Simulation summary

According to r²SCAN ΔSCF, an O atom (neighbours Ga at 1.82 Å (which has 4 O), In at 2.16 Å (5 O), In at 2.19 Å (6 O); 3.47 Å from the defect) at an O vacancy holding one H (charge +1; as H on metal; the missing O was bonded to 1 In, 1 Ga and 1 Zn; nearest metals In at 2.1 Å, Zn at 2.4 Å, Ga at 3.3 Å, In at 3.5 Å and Zn at 3.7 Å) in low-density amorphous structure of InGaZnO4 at 5.24 grams per cubic centimetre (remark: not checked against measurements; a learned potential made the glass; includes a lasting rearrangement of the glass; without the cell's charged background, about 0.2 eV higher per unit of positive charge) has a core-level O 1s binding-energy shift (relative to its element's mean in the defect-free film) of -0.35 eV.